First-principles data

| compound | symmetry | system | method | remark | result |
|---|---|---|---|---|---|
| gas-phase reaction Mo(CH3O)2Cl2 + CH3OH → Mo(CH3O)3Cl + HCl | - | - | PW6B95-D3(BJ)//ωB97X-D3(BJ) | the same calculation in ωB97M-V missed its lab check on transition metals' reaction enthalpies | enthalpy change from reactants to products at 298 K 26.0 kJ mol⁻¹ |
| Si₂Ge≡Ge• centre near the SiO2/relaxed Si0.5Ge0.5(001) interface | - | 0.5 Å into the Si0.5Ge0.5 from interface 2, total charge 0, reaction: Ge-H + NH3 → Ge-NH2 + H2 | HISS | one path at one site in one model; the bonds that change differ from those named; an end point may not be fully relaxed; not checked against measurements | energy of the reaction's starting structure, taking the isolated uncharged passivated site plus NH3 in vacuum as zero 0.15 eV; relative energy of the transition structure (zero: neutral passivated defect alone + gaseous NH3) 1.79 eV; relative energy of the final state (zero = neutral passivated site alone + NH3 gas) 1.43 eV |
| AlF + H → Al + HF (all species adsorbed on Rh(100)) | - | - | harmonic transition-state theory on rev-vdW-DF2 | this method missed its lab check on barriers; no saddle was found on the path | log10 of the forward rate constant in s⁻¹ at 200 °C, per site at unit coverages -8.7; log10 of the forward rate constant in s⁻¹ at 300 °C, per site at unit coverages -4.5; log10 of the forward rate constant in s⁻¹ at 400 °C, per site at unit coverages -1.6 |
| β-Si3N4(0001) with no adsorbed species | - | band of the C-C stretch of CH3 bonded to C (mixed with the rock of CH3 bonded to C; the highest in wavenumber of 3 such; 4 modes per cell) at the reacting site after the step Hf(NEtMe)4 → Hf(NEtMe)3* + NEtMe*, slab model with a cell area of 1.5 nm² | rev-vdW-DF2 | such values missed their lab check in r2SCAN+rVV10; the product may have lower forms | intensity-weighted band center in the harmonic approximation 1038 cm-1 |
| non-crystalline Ga-Zn oxide of metal composition Ga:Zn = 1:1 | - | Ga atom (bonded to 5 O at 1.84 to 2.20 Å), defect-free quenched configuration #6 | HSE06 on r2SCAN geometries | such values missed their lab check; a learned potential made the glass | ⁷¹Ga quadrupolar coupling constant C_Q 23.2 MHz |
| the reaction Ir(CH2CHCHCH)* → Ir* + CH2CHCHCH* on Ir(100) | - | - | RPBE//rev-vdW-DF2 | - | activation energy from the adsorbed reactant 0.86 eV |
| (111)-oriented polar orthorhombic Hf0.5Zr0.5O2 (space group Pca2_1) between short-circuited (0001)-oriented ruthenium electrodes | - | 6 cation planes thick, ordered alloy, hcp Ru strained to fit the film, abrupt single-domain model, polarization counted from cubic fluorite, with Zr in place of all the outermost cations at its top interface, polarized away from the top interface | r2SCAN+rVV10 | the same calculation in HSE06 missed its lab check | n-type SBH (polarization away from the interface) 1.82 eV; electron SBH at the interface on the head side of the polarization vector 2.02 eV; φ_Bp at the interface where P points from the electrode into the film 2.76 eV; hole barrier height for polarization directed toward the interface 2.56 eV |
| interstitial O in amorphous In-Zn oxide (In:Zn = 1:1) | - | at a site where it rests at charge 0 as a peroxide ion, with O bonded to Zn at 1.99 Å, Zn at 2.16 Å, In at 2.21 Å, and O bonded to Zn at 2.12 Å, Zn at 2.19 Å, In at 2.30 Å | r²SCAN | a learned potential made the glass; not checked against measurements, and a related check on crystals missed; a single hole may be bound too weakly; one site in one model; includes a lasting rearrangement of the glass | transition level ε(0/−) measured down from the CBM 0.32 eV; transition level ε(−/2−) measured down from the CBM 0.56 eV; transition level ε(−/2−) measured from the VBM 0.43 eV |
| a-InGaZnO (In:Ga:Zn = 5:1:3) | - | O atom (bonded to 3 In and 1 Zn; 3.28 Å from the defect) at an O vacancy holding one H (charge +1; as H on metal; the missing O was bonded to 2 In and 2 Zn; nearest metals Zn at 1.8 Å, In at 2.2 Å, In at 2.2 Å, Zn at 2.9 Å and Zn at 3.5 Å) | r²SCAN | such values missed their lab check; a learned potential made the glass | electric quadrupole coupling constant C_Q of the O-17 nucleus 3.07 MHz; quadrupolar asymmetry parameter η_Q 0.37 |
| zinc-blende GaSb | F-43m | Be on Ga's site next to interstitial H, charge 0, C3v symmetry, local vibrational mode: the 3rd highest of 4 | r²SCAN | less sure, as it changed much with one k-point | harmonic frequency 369 cm-1 |
| a-InGaZnO (In:Ga:Zn = 1:3:6) | - | O atom (bonded to 1 In, 1 Ga and 1 Zn at 1.84 to 2.12 Å) (the lower in coupling of 2 such), defect-free quenched configuration #5 | HSE06 on r2SCAN geometries | such values missed their lab check; a learned potential made the glass | electric quadrupole coupling constant C_Q of the O-17 nucleus 5.14 MHz |
| bare Co(0001) | - | reaction NH3 → NH2* + H* (dissociative adsorption), 0.84 nm² cell | r2SCAN+rVV10 | not checked against measurements | pre-reaction adsorption energy, negative when bound -0.97 eV; reaction energy from separated reactants to product -0.94 eV; energy change from the separated reactants to the product, at the best site located -1.11 eV |
| the gas-phase ligand exchange RhCl3 + SiH2Cl2 → RhHCl2 + SiHCl3 | - | - | r2SCAN-D4//ωB97X-D3(BJ) | not checked against measurements; a ground state's spin is unsure | enthalpy of the singlet transition state relative to the separated reactants at 298 K -96.1 kJ mol⁻¹ |
| hexagonal tantalum mononitride | #187 | bound I–vacancy pair, with the vacancy on the Ta site,, I with 6 N and 8 Ta neighbors | r2SCAN+rVV10 on rescaled r2SCAN geometries | not checked against measurements; the small cell strains the interstitial, raising its energy | interstitial I–vacancy binding energy without zero-point correction (positive = attractive) 10.78 eV; E_b(I–vacancy) for interstitial I (positive = bound, incl. r²SCAN ZPE) 10.80 eV |
| Ga-doped tetragonal (P42/nmc) ZrO2 with Ga on 6.25% of cation sites and compensating vacancies on 1.56% of O sites | - | Zr30Ga2O63 SQS supercell, one configuration, matched to the polar phase's (001) plane at -3% biaxial strain, own lowest-energy orientation | GGA-PBEsol | the same calculation in r2SCAN+rVV10 missed its lab check | film energy relative to the polar orthorhombic phase (Pca2_1) film -38.6 meV per formula unit |
| m-zirconium oxide | - | Hf_Zr-Al_Zr pair, charge 0, spin 1/2, about C1 symmetry, nucleus: Hf with 7 O at 2.04 to 2.27 Å, part of the defect, 5.68 Å from the atom with the most spin | PBEsol on HSE06 geometries | a lower, rearranged state exists | N↑ − N↓ in the atom's Voronoi cell 0.000 electrons |
| GeO2/Ge(001) | - | O atom (bonded to 1 H at 1.00 Å and 2 Ge at 1.81 to 2.06 Å; bonded to the added H; 1.9 Å into the amorphous GeO2 from the interface) at interstitial H (charge -1; 1.0 Å into the amorphous GeO2 from the interface) in a stack | HSE | one small model of the interface; includes a wider rearrangement of the stack; atoms move off their sites; the H stays a proton, with its electrons on the stack's own atoms | O IAO charge (ground state) -0.75 e |
| the gas-phase insertion SiF4 + SiHCl → SiHClFSiF3 | - | - | PBE0-D3(BJ)//ωB97X-D3(BJ) | the same calculation in ωB97M-V missed its lab check on activation energies | enthalpy of the singlet transition state relative to the separated reactants at 298 K 21.9 kJ mol⁻¹ |
| MgO | Fm-3m | Ti on Mg's site next to a vacancy of Mg, charge +2, spin 1, about C2v symmetry, nucleus: O with 5 Mg at 2.13 to 2.24 Å, with the most spin, mean of 2 alike | PBEsol on HSE06 geometries | HSE06, which gave the structure, may spread the hole too far | isotropic ¹⁷O HFCC -11.3 MHz; anisotropic ¹⁷O hyperfine coupling constant b (A∥ = a + 2b) -32.3 MHz; electric quadrupole interaction constant eQV_zz/h of O-17 -7.44 MHz; N↑ − N↓ in the atom's Voronoi cell 0.482 electrons |
| interstitial F in a-InGaZnO4 at a reduced density of 5.53 g/cm³ | - | charge: -1, species: fluoride, F neighbors: Zn 2.00 Å, In 2.06 Å | r²SCAN | a learned potential made the glass | maximum harmonic wavenumber ν̃_max of the defect atoms, host held fixed 412 cm-1; QTAIM charge of that F atom -0.76 e |
| single Mo adatom at a square-microfacet (A-type) step on the Mg(0001) surface | - | - | transition-state theory on r2SCAN+rVV10 | this method missed its lab check on barriers; the adatom is metastable, as it's lower once it enters or rearranges the surface | per-path rate constant for interlayer hopping down the step at 25 °C 49000 s⁻¹; per-path rate constant for interlayer hopping down the step at 100 °C 1.6e+06 s⁻¹; per-path rate constant for interlayer hopping down the step at 250 °C 8.9e+07 s⁻¹; per-path rate constant for interlayer hopping down the step at 400 °C 8.2e+08 s⁻¹ |
| non-crystalline In-Ga oxide of metal composition In:Ga = 2:1 | - | O atom (bonded to 3 In and 1 Ga; 3.29 Å from the defect) at an O vacancy (charge +2; the missing O was bonded to 3 In and 1 Ga; nearest metals In at 2.4 Å, Ga at 2.5 Å, In at 2.5 Å, In at 2.6 Å and Ga at 3.3 Å) | r²SCAN | not checked against measurements; a learned potential made the glass; includes a lasting rearrangement of the glass; without the cell's charged background, about 0.2 eV higher per unit of positive charge; with the core hole its sign may differ | O 1s binding energy shift in the initial-state approximation, relative to the O mean in the pristine film 0.56 eV; change in the atom's initial-state O 1s binding energy on introducing the defect 0.17 eV |
| bixbyite In2O3 | Ia-3 | N on O's site next to W on In's site, charge +2, C1 symmetry, local vibrational mode: the 6th highest of 6, mostly of atoms other than the defect's N, in a phonon gap | r²SCAN | its lab check passed, but had no case like this; may lie within the host's longitudinal optical band | harmonic frequency 266 cm-1 |
| wurtzite GaN | P63mc | Li on Ga's site next to Zn on Ga's site, in its lowest form at each charge | r²SCAN | the pair may not be bound; not checked against measurements | transition level ε(2−/3−) measured from the VBM 1.58 eV; ∂(ε(-2/-3) − E_VBM)/∂P 6 meV/GPa; d[E_C − ε(-2/-3)]/dP 30 meV/GPa |